Simulation summary

* tantalum molybdenum silicide (TaMoSi), (010)-oriented film, about 12 Å thick ({100} on the underlying tetragonal axes), with Ti for the outermost Ta: PBEsol DOS within ~0.2 eV of E_F 0.782 states/eV per atom, spin polarization near the Fermi level 7.82 %, maximum local spin moment 0.378 Bohr magnetons